We ran PET-OMat-S+D3(BJ) (machine-learned potential) on Cd4S2TeSe [I-42m] and found that its Voigt–Reuss–Hill shear modulus is 13.67 GPa, its VRH Young's modulus is 37.67 GPa, its highest zone-center phonon frequency of the computed cell is 267.6 cm^-1, its E_mix (ref. Cd2SSe and Cd2STe, both P-4m2) is 1.194 meV per atom, its Poisson's ratio (Hill) is 0.378 and its isotropic aggregate VP is 3.630 km/s.